Pb3Ti2O7 [I4/mmm] | DFT (r2SCAN) | total magnetic moment per atom: 0.0 μB/atom
hexagonal TaTi2C [No. 194] | DFT (r2SCAN) | ΔEf: -0.5 eV per atom
VO [Cmcm] | r2SCAN+U | ΔEf: -2.1 eV per atom [lab value: VO (face-centred cubic, Fm-3m): formation enthalpy = -431.8 kJ/mol, or -2.238 eV/atom (298 K)]
rhombohedral InAuZn2O4 [No. 166] | DD-r2SCANH with spin-orbit coupling | calculated Eg: 1.6 eV
orthorhombic Pd5FeSi3 [No. 38] | DFT (r2SCAN) | total magnetic moment per atom: 0.2 μB/atom
cubic Fe2MnTi3N [No. 227] | DFT (PBEsol) | site magnetic moment (max.): 0.78 μB | saturation magnetic polarisation Js: 0.25 T | absolute spin polarisation at the Fermi level: 19 % | E(lowest non-FM order) − E(FM): 12 meV per magnetic atom
monoclinic Ni3Ca6NaO12 [No. 5] | r2SCAN+U | ΔEf: -2.3 eV per atom
LaNi6Cr7O18 [R-3], (3-1-21) surface | DFT (r2SCAN) | ionisation energy: 4.1 eV
Mn2CrS3 [Ibam] | DFT (r2SCAN) | ΔEf: -1.0 eV per atom
Zn2PN3 [Cc] | DFT (r2SCAN) | modulus of elasticity in shear: 104 GPa | Young's modulus: 264 GPa
trigonal Na6Cd2O8 (11-20) surface [No. 156] | r2SCAN+rVV10 | surface energy: 0.9 J m⁻²
YScO3 [Pnma] | DFT (r2SCAN) | K0: 178 GPa